First-principles data

[PBEsol] monoclinic AlGa₇C₆ (space group Pm, No. 6) (remark: doubtful: it relaxed to a cell whose proportions differ from the given one's by over 8%): lowest photon energy hν with α ≥ 10 μm⁻¹ = 2.439 eV, power reflection coefficient at 589 nm = 34.84 %, optical constant n at 589 nm = 3.867, absorption index k at 589 nm = 0.221, optical constant n at 193 nm = 2.340, absorption index k at 193 nm = 2.649
[r2SCAN+D3(BJ)] tetragonal GeS₂ (germanium(IV) sulfide) (space group P4₂/nmc, No. 137): lowest photon energy hν with α ≥ 10 μm⁻¹ = 3.797 eV, power reflection coefficient at 589 nm = 21.25 %, optical constant n at 589 nm = 2.710 [experiment: GeS2 (amorphous): refractive index 2.2 (at 589 nm)]